First-principles data

Within PBEsol, ZrHf2C2N (C2, No. 5) (remark: doubtful: it includes the strain energy of another functional's geometry) is found to have an enthalpy of mixing ΔH_mix from the Immm end members ZrHf2N3 and ZrHf2C3 of -57.96 meV per atom.